Computed values

We ran r2SCAN meta-GGA on Ca₄AsNSe in I4mm and found that its E_f is -1.55 eV atom⁻¹.
We ran r2SCAN meta-GGA on Y₂MgCoC in P4/mmm and found that its Fermi-level DOS projected onto Y 4d orbitals (per eV per Y atom) is 0.75, its Fermi-level DOS projected onto Co 3d orbitals (per eV per Co atom) is 0.48 and its Fermi-level DOS projected onto C 2p orbitals (per eV per C atom) is 0.16.
When MgSc₂Hf₃N₆ in C2/m is calculated with r2SCAN meta-GGA, the ε2 at 0.5 eV excluding the intraband (Drude) term is 4.5, the ε2 at 0.75 eV excluding the intraband (Drude) term is 12, the ε2 at 1 eV excluding the intraband (Drude) term is 3.6, the ε2 at 1.25 eV excluding the intraband (Drude) term is 2.4, the ε2 at 1.5 eV excluding the intraband (Drude) term is 1.3 and the ε2 at 2 eV excluding the intraband (Drude) term is 0.52.
When Ti₂W₅ in R-3m is calculated with r2SCAN meta-GGA, the Fermi-level DOS projected onto Ti 3d orbitals (per eV per Ti atom) is 0.96 and the Fermi-level DOS projected onto W 5d orbitals (per eV per W atom) is 0.53.
We ran r2SCAN meta-GGA on CePt₂Sn₂ in P4/nmm and found that its E_f is -0.91 eV atom⁻¹.
We ran r2SCAN meta-GGA on Zr2Rh3Ge in P63/mmc and found that its number of electrons in occupied 4p states per Ge atom is 2.9 and its occupied Ge 4p band centre relative to EF is -4.09 eV.
When DyPaN2Se in I4mm is calculated with r2SCAN meta-GGA, the E_f is -2.06 eV atom⁻¹.
When Rb₂Cu₂ThTe₄ in C2/m is calculated with r2SCAN+SOC, the r2SCAN+SOC band gap is 0.59 eV.